non-crystalline InGaZnO$_4$, In atom (bonded to 5 O; to 6 O without the defect; 3.27 Å from the defect) at an O vacancy holding one H (charge -1; as H on metal; the missing O was bonded to 2 In and 1 Zn; nearest metals In at 1.9 Å, Zn at 2.2 Å, In at 2.2 Å, Ga at 3.3 Å and Ga at 3.6 Å) / LAK on r²SCAN geometries (remark: such values missed their lab check, which had only other elements; a learned potential made the glass; it may ionize in a larger cell; metals trap two of the electrons, and in HSE06 such forms are almost never as stable as charge +1; includes a lasting rearrangement of the glass) / quadrupole coupling C_Q of ¹¹⁵In: -174 MHz